Simulation summary

Compound	Space group	Functional	Formation energy [eV atom⁻¹]
Au₅Sn₄Bi	P3m1	BEEF-vdW	-0.02
Cs2BaZn2Se4	C2/m	DFT-PBEsol	-1.18
Ni₂CuAl₅	Imm2	BEEF-vdW	-0.27
Sc₂TaVO₈	Amm2	DFT-PBEsol	-2.97
Mg2Cd3S5	I-4m2	DFT-r2SCAN	-1.14
Pb₂IrBiO₆	R-3	MACE-MPA-0 (machine-learned potential)	-1.13
ordered Ge₀.₈Si₀.₂C	Cm	DFT-r2SCAN	0.56
BaAu₂Si	R3m	DFT-HSE06	-0.37
ordered ZnSn₀.₅Ge₀.₅P₂	P1	DFT-PBEsol	-0.19
Ta₇Cr	I4/mmm	DFT-HSE06	0.18
ordered TiS₀.₄Se₁.₆	C2/m	rev-vdW-DF2	-1.22
KB₂SbO₆	R-3	DFT-HSE06	-2.14